Computed values

Crystal & Space group & Functional & Maximum zone-centre phonon frequency ω$_{max}$ of the modelled cell [cm-1] \\
\hline
calcium iodide (CaI$_{2}$) & P-3m1, no. 164 & PBEsol+D3(BJ) & 233.4 \\